r²SCAN predicts that a Zn atom (bonded to 4 O at 1.91 to 2.05 Å) (the lower in coupling of 2 such) in amorphous gallium-zinc oxide (1:5 Ga:Zn) (undefected host, quenched structure no. 2) (remark: such values missed their lab check; a learned potential made the glass) has a nuclear quadrupole coupling constant C_Q of ⁶⁷Zn of -18.5 MHz and an asymmetry parameter of the nuclear quadrupole interaction of 0.72. r²SCAN gives a Zn atom (bonded to 5 O; 3.59 Å from the defect) at an O vacancy (charge 0; the missing O was bonded to 2 In and 1 Ga; nearest metals In at 1.7 Å, In at 2.3 Å, Ga at 2.4 Å, Ga at 3.1 Å and Zn at 3.5 Å) in amorphous mixed oxide of indium, gallium and zinc in the atomic proportions 3:1:2 (remark: such values missed their lab check; a learned potential made the glass; it may ionize in a larger cell; the sign means little, as η is near 1) a nuclear quadrupole coupling constant C_Q of ⁶⁷Zn of 23.7 MHz and an asymmetry parameter of the nuclear quadrupole interaction of 0.94. LAK on r2SCAN geometries predicts that a Zn atom (bonded to 4 O; 3.62 Å from the defect) at an O vacancy (charge 0; the missing O was bonded to 2 Ga and 1 Zn; nearest metals Zn at 1.4 Å, Ga at 1.6 Å, Ga at 2.6 Å, Ga at 3.2 Å and Zn at 3.5 Å) in amorphous InGaZnO<sub>4</sub> quenched at 3 K/ps (remark: such values missed their lab check; a learned potential made the glass) has a nuclear quadrupole coupling constant C_Q of ⁶⁷Zn of 9.8 MHz. HSE06 on r2SCAN geometries predicts that a Zn atom (bonded to 4 O; 3.45 Å from the defect) at interstitial H (charge +1; as a hydroxyl; nearest metals Zn at 2.4 Å, Zn at 2.6 Å, Zn at 2.6 Å, In at 2.7 Å and In at 2.8 Å) in amorphous indium-zinc oxide (1:2 In:Zn) (remark: such values missed their lab check; a learned potential made the glass) has a nuclear quadrupole coupling constant C_Q of ⁶⁷Zn of 22.6 MHz. r²SCAN predicts that a Zn atom (bonded to 4 O; 3.03 Å from the defect) (the higher in coupling of 2 such) at interstitial H (charge -1; as H on metal; nearest metals Ga at 1.6 Å, Zn at 2.6 Å, Zn at 2.9 Å, Zn at 3.0 Å and Zn at 3.0 Å) in amorphous In-Ga-Zn oxide (In:Ga:Zn = 1:1:4) (remark: such values missed their lab check; a learned potential made the glass; usually not the lowest form at this charge) has a nuclear quadrupole coupling constant C_Q of ⁶⁷Zn of 13.4 MHz and an asymmetry parameter of the nuclear quadrupole interaction of 0.71. LAK on r2SCAN geometries gives a Zn atom (bonded to 4 O; 3.79 Å from the defect) at an O vacancy holding one H (charge -1; as H on metal; the missing O was bonded to 1 In and 3 Zn; nearest metals Zn at 2.0 Å, Zn at 2.1 Å, Zn at 2.4 Å, In at 2.5 Å and Zn at 3.1 Å) in amorphous indium-zinc oxide (1:3 In:Zn) (remark: such values missed their lab check; a learned potential made the glass; it may ionize in a larger cell; metals trap two of the electrons, and in HSE06 such forms are almost never as stable as charge +1; includes a lasting rearrangement of the glass) a nuclear quadrupole coupling constant C_Q of ⁶⁷Zn of 14.2 MHz. r2SCAN with semicore states gives a Zn atom (bonded to 5 O at 1.98 to 2.11 Å) in amorphous In-Ga-Zn oxide (In:Ga:Zn = 3:1:1) (defect-free, quenched sample 2) (remark: such values missed their lab check; a learned potential made the glass) a nuclear quadrupole coupling constant C_Q of ⁶⁷Zn of 17.6 MHz. HSE06 on r2SCAN geometries predicts that a Zn atom (bonded to 5 O; 3.91 Å from the defect) at interstitial H (charge +1; as a hydroxyl; nearest metals In at 2.7 Å, Ga at 2.7 Å, In at 2.7 Å, In at 2.8 Å and In at 2.9 Å) in amorphous mixed oxide of indium, gallium and zinc in the atomic proportions 4:1:1 (remark: such values missed their lab check; a learned potential made the glass) has a nuclear quadrupole coupling constant C_Q of ⁶⁷Zn of 26.7 MHz. r²SCAN predicts that a Zn atom (bonded to 4 O; 3.69 Å from the defect) at interstitial H (charge -1; as H on metal; nearest metals In at 1.9 Å, In at 2.0 Å, Zn at 3.1 Å, Zn at 3.3 Å and Zn at 3.5 Å) in amorphous mixed oxide of indium, gallium and zinc in the atomic proportions 2:1:2 (remark: such values missed their lab check; a learned potential made the glass; usually not the lowest form at this charge; includes a lasting rearrangement of the glass) has a nuclear quadrupole coupling constant C_Q of ⁶⁷Zn of 34.4 MHz and an asymmetry parameter of the nuclear quadrupole interaction of 0.77. LAK on r2SCAN geometries predicts that a Zn atom (neighbours O at 1.88, 2.01 and 2.14 Å; H at 1.61 Å; nearest metal In at 3.27 Å; 1.61 Å from the defect) at interstitial H (charge -1; as H on metal; nearest metals Zn at 1.6 Å, In at 2.1 Å, Ga at 2.7 Å, In at 2.8 Å and In at 3.3 Å) in amorphous mixed oxide of indium, gallium and zinc in the atomic proportions 2:2:1 (remark: such values missed their lab check; a learned potential made the glass; usually not the lowest form at this charge; includes a lasting rearrangement of the glass) has a nuclear quadrupole coupling constant C_Q of ⁶⁷Zn of -27.2 MHz and an asymmetry parameter of the nuclear quadrupole interaction of 0.68. LAK on r2SCAN geometries gives a Zn atom (with a share of the trapped electrons; neighbours O at 1.98, 2.00 and 2.12 Å; nearest metal Zn at 2.74 Å; 4.29 Å from the defect) at interstitial H (charge -1; as a hydroxyl; nearest metals Zn at 2.4 Å, Zn at 2.4 Å, Zn at 2.5 Å, Ga at 2.8 Å and In at 3.0 Å) in amorphous mixed oxide of indium, gallium and zinc in the atomic proportions 1:1:2 (remark: such values missed their lab check; a learned potential made the glass; it may ionize in a larger cell; metals trap two of the electrons, and in HSE06 such forms are almost never as stable as charge +1) a nuclear quadrupole coupling constant C_Q of ⁶⁷Zn of 12.4 MHz and an asymmetry parameter of the nuclear quadrupole interaction of 0.55. HSE06 on r2SCAN geometries predicts that a Zn atom (bonded to 4 O; 3.32 Å from the defect) at an O vacancy holding two H (charge 0; as two H on metals; the missing O was bonded to 3 In and 1 Ga; nearest metals Ga at 1.9 Å, In at 2.3 Å, In at 2.3 Å, In at 2.4 Å and In at 3.5 Å) in amorphous In-Ga-Zn oxide (In:Ga:Zn = 5:1:3) (remark: such values missed their lab check; a learned potential made the glass) has a nuclear quadrupole coupling constant C_Q of ⁶⁷Zn of 30.6 MHz. HSE06 on r2SCAN geometries gives a Zn atom (bonded to 4 O; 3.17 Å from the defect) at an O vacancy holding one H (charge +1; as H on metal; the missing O was bonded to 1 In and 2 Ga; nearest metals Ga at 1.8 Å, In at 2.0 Å, Ga at 2.7 Å, Zn at 3.2 Å and In at 3.3 Å) in amorphous mixed oxide of indium, gallium and zinc in the atomic proportions 2:1:1 (remark: such values missed their lab check; a learned potential made the glass; the sign means little, as η is near 1) a nuclear quadrupole coupling constant C_Q of ⁶⁷Zn of -26.2 MHz. r²SCAN predicts that a Zn atom (bonded to 5 O; 3.03 Å from the defect) at an O vacancy holding one H (charge -1; as H on metal; the missing O was bonded to 2 In and 2 Zn; nearest metals Zn at 1.8 Å, In at 2.0 Å, Zn at 2.3 Å, In at 2.7 Å and In at 3.7 Å) in amorphous mixed oxide of indium, gallium and zinc in the atomic proportions 5:1:6 (remark: such values missed their lab check; a learned potential made the glass; it may ionize in a larger cell; metals trap two of the electrons, and in HSE06 such forms are almost never as stable as charge +1) has a nuclear quadrupole coupling constant C_Q of ⁶⁷Zn of 18.3 MHz and an asymmetry parameter of the nuclear quadrupole interaction of 0.88. HSE06 on r2SCAN geometries gives a Zn atom (bonded to 4 O; 3.45 Å from the defect) at an O vacancy holding one H (charge +1; as H on metal; the missing O was bonded to 2 In, 1 Ga and 1 Zn; nearest metals Ga at 1.9 Å, Zn at 2.5 Å, In at 2.7 Å, In at 3.1 Å and In at 3.6 Å) in amorphous In-Ga-Zn oxide (In:Ga:Zn = 3:2:1) (remark: such values missed their lab check; a learned potential made the glass) a nuclear quadrupole coupling constant C_Q of ⁶⁷Zn of 34.2 MHz. LAK on r2SCAN geometries gives a Zn atom (bonded to 4 O at 1.93 to 2.09 Å) in amorphous In-Ga-Zn oxide (In:Ga:Zn = 1:3:6) (defect-free, quenched sample 2) (remark: such values missed their lab check; a learned potential made the glass) a nuclear quadrupole coupling constant C_Q of ⁶⁷Zn of 24.4 MHz. r2SCAN with semicore states gives a Zn atom (bonded to 4 O at 1.95 to 2.01 Å) in amorphous indium-zinc oxide (1:1 In:Zn) (undefected host, quenched structure no. 2) (remark: such values missed their lab check; a learned potential made the glass) a nuclear quadrupole coupling constant C_Q of ⁶⁷Zn of 35.5 MHz. r²SCAN predicts that a Zn atom (bonded to 4 O at 1.96 to 1.99 Å) in amorphous mixed oxide of indium, gallium and zinc in the atomic proportions 4:2:3 (undefected host, quenched structure no. 2) (remark: such values missed their lab check; a learned potential made the glass; the sign means little, as η is near 1) has a nuclear quadrupole coupling constant C_Q of ⁶⁷Zn of 6.6 MHz and an asymmetry parameter of the nuclear quadrupole interaction of 0.95. r²SCAN predicts that a Zn atom (bonded to 4 O at 1.92 to 2.13 Å) in amorphous indium-zinc oxide (1:5 In:Zn) (undefected host, quenched structure no. 1) (remark: such values missed their lab check; a learned potential made the glass) has a nuclear quadrupole coupling constant C_Q of ⁶⁷Zn of 30.3 MHz and an asymmetry parameter of the nuclear quadrupole interaction of 0.09.